Simulation summary

WVO4 (tungsten vanadium oxide) (#65), (010) surface, 13.5 Å film by DFT-LDA -> work function 5.79 eV
B20 NiSi (P213), (001) surface, 8.9 Å film by GGA-PBEsol -> work function 4.79 eV [experiment: NiSi (Pnma): work function = 4.82 eV]
WC-type niobium nitride (11-20) (#187), 8.8 Å film by AM05 -> work function 3.98 eV [experiment: NbN (phase not stated): work function = 3.92 eV]
rock salt chromium nitride (110), 8.6 Å film by revPBE (remark: not the ground state; doubtful: the cells may be in different spin or electronic states, so their differences needn't come from the stated change) -> work function 4.47 eV
niobium carbide (NbC), (001)-oriented film, about 11 Å thick, with Hf for the outermost Nb by GGA-PBE -> work function 3.29 eV
rock salt vanadium carbide (001), 14.4 Å film by revPBE -> work function 4.09 eV [experiment: VC (Fm-3m): work function = 3.85 eV (298 K)]
PtNiSi2 (platinum nickel silicide) (#31), (010) surface, 10.8 Å film by PW91 -> work function 4.89 eV
Pt3Se4Te2 (#156), nanosheet, 2 layers by GGA-PBE (remark: doubtful) -> work function 5.18 eV
TiAl2 (I41/amd), (001) surface, 18.1 Å film by GGA-PBE -> work function 3.99 eV
tetragonal LaC2 (I4/mmm), (110) surface, 5.5 Å film by r2SCAN meta-GGA -> work function 2.09 eV
Hf2Nb3 intermetallic (#69), (010) surface, 4.9 Å film by GGA-PBE -> work function 4.34 eV
Fe2Co (Fmmm), (100) surface, 4.3 Å film by GGA-PBE -> work function 3.83 eV